Calculated properties

HSE gives a single oxygen vacancy flanked by 2 N that substitute for 2 O, near the interface of amorphous Al<sub>2</sub>O<sub>3</sub> on amorphous InGaZnO<sub>4</sub> (0.2 Å into the amorphous InGaZnO4 from interface 1) (remark: one site in one model; the defect moves or rebonds away from this site; this method missed its lab check) an isotropic N-14 hyperfine coupling of the atom with the most spin (charge state +3) of 19.2 MHz.

HSE predicts that near-interfacial V_O defect with one N atom added, a-SiO<sub>2</sub> on a-InGaZnO<sub>4</sub>, model #2 (2.3 Å into the amorphous InGaZnO4 from interface 1) (remark: one site in one model; this method missed its lab check) has an isotropic N-14 hyperfine coupling of the atom with the most spin (charge state +3) of 23.4 MHz.

HSE predicts that V_O–N complex near the a-HfO<sub>2</sub>/a-InGa<sub>3</sub>Zn<sub>2</sub>O<sub>8</sub> interface (0.7 Å into the amorphous InGa3Zn2O8 from interface 1) (remark: one site in one model; this method missed its lab check) has an isotropic N-14 hyperfine coupling of the atom with the most spin (charge state 0) of 26.3 MHz.

HSE predicts that an O vacancy plus added NH near the interface between amorphous HfO<sub>2</sub> and the amorphous In<sub>2</sub>O<sub>3</sub> beneath it (1.0 Å into the amorphous HfO2 from interface 1) (remark: one site in one model; the passivant doesn't stay bonded at the defect; its depth differs with its charge; this method missed its lab check) has an isotropic N-14 hyperfine coupling of the atom with the most spin (charge state +4) of 16.6 MHz.